Crystal, Space group, System, Functional, ρ [g cm⁻³], Average distance from each atom to its closest neighbor [Å], Lattice parameter a [Å], Cell parameter along the b axis [Å], Unit-cell parameter c [Å]
TaVMoO8, P1, P1 order with 100% unlike pairs, DFT (r2SCAN), 5.121, 1.765, 5.445, 5.446, 10.16